Simulation summary

[r2SCAN] SrRhPdSb₂ in P4/nmm, No. 129: electrons per atom (filled shells, Sb 5p) = 3.6, band centre from the Fermi level (filled shells, Sb 5p) = -3.63 eV
[r2SCAN] MnCo₅Ga₂ in I4/mmm, No. 139: electrons per atom (filled shells, Ga 4p) = 2.6, band centre from the Fermi level (filled shells, Ga 4p) = -4.36 eV
[r2SCAN] LiBa2Si3 in Fddd: electrons per atom (filled shells, Ba 5p) = 6.0, band centre from the valence band top (filled shells, Ba 5p) = -13.71 eV, electrons per atom (filled shells, Si 3p) = 3.5, band centre from the valence band top (filled shells, Si 3p) = -2.29 eV
[r2SCAN] KNa₃TcO₅ in C2/m, No. 12: electrons per atom (filled shells, K 3p) = 5.9, band centre from the valence band top (filled shells, K 3p) = -13.85 eV, electrons per atom (filled shells, Tc 4d) = 4.4, band centre from the valence band top (filled shells, Tc 4d) = -5.83 eV, electrons per atom (filled shells, O 2p) = 5.0, band centre from the valence band top (filled shells, O 2p) = -3.72 eV
[r²SCAN+U] Na₂UO₂(BO₃) in Cmcm, No. 63: electrons per atom (filled shells, U 6d) = 1.7, band centre from the valence band top (filled shells, U 6d) = -4.63 eV, electrons per atom (filled shells, U 5f) = 2.7, band centre from the valence band top (filled shells, U 5f) = -1.71 eV, electrons per atom (filled shells, B 2p) = 1.1, band centre from the valence band top (filled shells, B 2p) = -5.95 eV
[r²SCAN+rVV10] Y₆MnSb₂ in P6̄2m, No. 189: electrons per atom (filled shells, Y 4d) = 2.1, band centre from the Fermi level (filled shells, Y 4d) = -1.73 eV, electrons per atom (filled shells, Mn 3d) = 5.5, band centre from the Fermi level (filled shells, Mn 3d) = -3.15 eV, electrons per atom (filled shells, Sb 5s) = 1.5, band centre from the Fermi level (filled shells, Sb 5s) = -9.99 eV
[r2SCAN] HfVFe in Imma: electrons per atom (filled shells, Hf 5d) = 3.2, band centre from the Fermi level (filled shells, Hf 5d) = -1.98 eV, electrons per atom (filled shells, V 3d) = 3.9, band centre from the Fermi level (filled shells, V 3d) = -1.81 eV, electrons per atom (filled shells, Fe 3d) = 6.7, band centre from the Fermi level (filled shells, Fe 3d) = -2.53 eV
[r²SCAN+rVV10] W₂MoTe₂Se₄ in P3m1, No. 156: electrons per atom (filled shells, W 5d) = 5.1, band centre from the valence band top (filled shells, W 5d) = -2.91 eV, electrons per atom (filled shells, Mo 4d) = 5.2, band centre from the valence band top (filled shells, Mo 4d) = -3.29 eV, electrons per atom (filled shells, Te 5s) = 1.8, band centre from the valence band top (filled shells, Te 5s) = -11.36 eV
[r2SCAN] MnRhPdGe in I-4m2: electrons per atom (filled shells, Mn 3d) = 5.5, band centre from the Fermi level (filled shells, Mn 3d) = -3.39 eV, electrons per atom (filled shells, Rh 4d) = 8.5, band centre from the Fermi level (filled shells, Rh 4d) = -2.90 eV, electrons per atom (filled shells, Pd 4d) = 9.3, band centre from the Fermi level (filled shells, Pd 4d) = -3.99 eV
[r²SCAN+rVV10] Rb₂TlNpSe₄ in P2/m, No. 10: electrons per atom (filled shells, Rb 4p) = 6.0, band centre from the Fermi level (filled shells, Rb 4p) = -11.27 eV, electrons per atom (filled shells, Tl 6s) = 1.4, band centre from the Fermi level (filled shells, Tl 6s) = -5.53 eV, electrons per atom (filled shells, Tl 6p) = 1.3, electrons per atom (filled shells, Np 6d) = 2.1
[r²SCAN+U] Ba₂FeTeO₆ in C2/m, No. 12: electrons per atom (filled shells, Te 5p) = 1.2, band centre from the valence band top (filled shells, Te 5p) = -6.72 eV, electrons per atom (filled shells, O 2p) = 5.1, band centre from the valence band top (filled shells, O 2p) = -3.61 eV
[r²SCAN+rVV10] C6H3F3 in C2/c: electrons per atom (filled shells, C 2p) = 2.6, band centre from the valence band top (filled shells, C 2p) = -4.75 eV, electrons per atom (filled shells, H 1s) = 0.7, band centre from the valence band top (filled shells, H 1s) = -5.43 eV, electrons per atom (filled shells, F 2p) = 5.3, band centre from the valence band top (filled shells, F 2p) = -5.80 eV
[r2SCAN] Sr₂ZnTaO₆ in P2₁/c, No. 14: electrons per atom (filled shells, Zn 3d) = 9.8, band centre from the Fermi level (filled shells, Zn 3d) = -4.82 eV, electrons per atom (filled shells, Ta 5d) = 2.4, band centre from the Fermi level (filled shells, Ta 5d) = -3.46 eV, electrons per atom (filled shells, O 2p) = 5.1, band centre from the Fermi level (filled shells, O 2p) = -1.99 eV
[r²SCAN+rVV10] Cs₂HfBi₂ in Ibam, No. 72: electrons per atom (filled shells, Cs 5p) = 6.0, band centre from the valence band top (filled shells, Cs 5p) = -9.73 eV, electrons per atom (filled shells, Hf 5d) = 2.7, electrons per atom (filled shells, Bi 6s) = 1.7, band centre from the valence band top (filled shells, Bi 6s) = -10.37 eV, electrons per atom (filled shells, Bi 6p) = 4.1
[r2SCAN] LuPd₂Si in Pnma, No. 62: electrons per atom (filled shells, Lu 5d) = 2.0, band centre from the Fermi level (filled shells, Lu 5d) = -3.09 eV, electrons per atom (filled shells, Lu 4f) = 14, band centre from the Fermi level (filled shells, Lu 4f) = -5.14 eV, electrons per atom (filled shells, Pd 4d) = 9.2, band centre from the Fermi level (filled shells, Pd 4d) = -3.83 eV
[r²SCAN+rVV10] RaBeCl₄ in Pnna, No. 52: electrons per atom (filled shells, Cl 3p) = 5.6, band centre from the valence band top (filled shells, Cl 3p) = -1.33 eV
[r2SCAN] Ag₃In in Pmm2, No. 25: electrons per atom (filled shells, Ag 4d) = 9.8, band centre from the Fermi level (filled shells, Ag 4d) = -5.06 eV, electrons per atom (filled shells, In 5s) = 1.3, band centre from the Fermi level (filled shells, In 5s) = -6.06 eV, electrons per atom (filled shells, In 5p) = 2.6, band centre from the Fermi level (filled shells, In 5p) = -3.47 eV
[r2SCAN] RbBiBe₂F₈ in R32, No. 155: electrons per atom (filled shells, F 2p) = 5.6, band centre from the valence band top (filled shells, F 2p) = -2.20 eV
[r2SCAN] Zr₆RuIn in R3̄, No. 148: electrons per atom (filled shells, Zr 4d) = 3.1, band centre from the Fermi level (filled shells, Zr 4d) = -1.62 eV, electrons per atom (filled shells, Ru 4d) = 7.3, band centre from the Fermi level (filled shells, Ru 4d) = -2.62 eV, electrons per atom (filled shells, In 5s) = 1.1, band centre from the Fermi level (filled shells, In 5s) = -6.22 eV
[r2SCAN] LaNi₄Sn in Cmmm, No. 65: electrons per atom (filled shells, Sn 5s) = 1.4, band centre from the Fermi level (filled shells, Sn 5s) = -8.44 eV, electrons per atom (filled shells, Sn 5p) = 3.0, band centre from the Fermi level (filled shells, Sn 5p) = -3.70 eV
[r2SCAN] BiGeSbO6 in P312: electrons per atom (filled shells, Bi 6s) = 1.9, band centre from the valence band top (filled shells, Bi 6s) = -8.41 eV, electrons per atom (filled shells, Bi 6p) = 1.2, band centre from the valence band top (filled shells, Bi 6p) = -4.29 eV, electrons per atom (filled shells, Ge 4s) = 0.6, band centre from the valence band top (filled shells, Ge 4s) = -8.15 eV
[r2SCAN] Pt₂GaSi in Pmmn, No. 59: electrons per atom (filled shells, Pt 5d) = 8.9, band centre from the Fermi level (filled shells, Pt 5d) = -4.36 eV, electrons per atom (filled shells, Ga 4s) = 1.3, band centre from the Fermi level (filled shells, Ga 4s) = -6.72 eV, electrons per atom (filled shells, Ga 4p) = 2.0, band centre from the Fermi level (filled shells, Ga 4p) = -4.08 eV
[r2SCAN] Sc₆Te₂S in C2/m, No. 12: electrons per atom (filled shells, S 3p) = 4.7, band centre from the Fermi level (filled shells, S 3p) = -5.64 eV
[r2SCAN] Y₂Pt₄AgGe₃ in P4̄m2, No. 115: electrons per atom (filled shells, Ge 4s) = 1.4, band centre from the Fermi level (filled shells, Ge 4s) = -9.48 eV, electrons per atom (filled shells, Ge 4p) = 3.0, band centre from the Fermi level (filled shells, Ge 4p) = -4.11 eV
[r²SCAN+U] Zn₂VO₄ in P4₁22, No. 91: electrons per atom (filled shells, Zn 3d) = 9.9, band centre from the valence band top (filled shells, Zn 3d) = -5.35 eV, electrons per atom (filled shells, V 3d) = 2.9, band centre from the valence band top (filled shells, V 3d) = -3.58 eV, electrons per atom (filled shells, O 2p) = 5.2, band centre from the valence band top (filled shells, O 2p) = -3.91 eV
[r2SCAN] Mg5Ga4Bi in P4/mmm: electrons per atom (filled shells, Ga 4s) = 1.6, band centre from the Fermi level (filled shells, Ga 4s) = -5.96 eV, electrons per atom (filled shells, Ga 4p) = 2.8, band centre from the Fermi level (filled shells, Ga 4p) = -3.02 eV, electrons per atom (filled shells, Bi 6s) = 1.9, band centre from the Fermi level (filled shells, Bi 6s) = -11.08 eV
[r2SCAN] YbAl2 in Fd-3m: electrons per atom (filled shells, Yb 5d) = 2.0, band centre from the Fermi level (filled shells, Yb 5d) = -2.69 eV, electrons per atom (filled shells, Yb 4f) = 13.7, band centre from the Fermi level (filled shells, Yb 4f) = -0.36 eV, electrons per atom (filled shells, Al 3p) = 2.1, band centre from the Fermi level (filled shells, Al 3p) = -3.09 eV
[r²SCAN+rVV10] Rb5InBr6 in C2/m: electrons per atom (filled shells, Rb 4p) = 6.0, band centre from the valence band top (filled shells, Rb 4p) = -9.96 eV, electrons per atom (filled shells, In 5s) = 1.9, band centre from the valence band top (filled shells, In 5s) = -2.16 eV, electrons per atom (filled shells, In 5p) = 0.8, electrons per atom (filled shells, Br 4p) = 5.7
[r2SCAN] Ti2NbFe9 in R-3m: electrons per atom (filled shells, Ti 3d) = 2.9, band centre from the Fermi level (filled shells, Ti 3d) = -2.04 eV, electrons per atom (filled shells, Nb 4d) = 4.3, band centre from the Fermi level (filled shells, Nb 4d) = -2.60 eV, electrons per atom (filled shells, Fe 3d) = 6.8, band centre from the Fermi level (filled shells, Fe 3d) = -2.67 eV
[r2SCAN] LaAuGa in Pnma, No. 62: electrons per atom (filled shells, Ga 4s) = 1.3, band centre from the Fermi level (filled shells, Ga 4s) = -6.16 eV, electrons per atom (filled shells, Ga 4p) = 2.3, band centre from the Fermi level (filled shells, Ga 4p) = -2.04 eV
[r2SCAN] ScRhPtAl in F-43m: electrons per atom (filled shells, Sc 3d) = 1.8, band centre from the Fermi level (filled shells, Sc 3d) = -3.31 eV, electrons per atom (filled shells, Rh 4d) = 8.5, band centre from the Fermi level (filled shells, Rh 4d) = -2.86 eV, electrons per atom (filled shells, Pt 5d) = 9.0, band centre from the Fermi level (filled shells, Pt 5d) = -4.30 eV
[r2SCAN] LaMgGa2 in Pnma: electrons per atom (filled shells, Ga 4p) = 2.6, band centre from the Fermi level (filled shells, Ga 4p) = -2.00 eV